interstitial O near the a-HfO2/a-SiO2 interface, 4.0 Å into the amorphous SiO2 from interface 1, bonded to 2 O at charge +2, bonded to 3 Hf at charge -2
functional: r²SCAN
remark: one site in one model; a metastable level in HSE06; the defect moves or rebonds away from this site; its depth differs with its charge; the same calculation in HSE06 missed its lab check
transition level above valence band of amorphous HfO2 (0/-1): 0.87 eV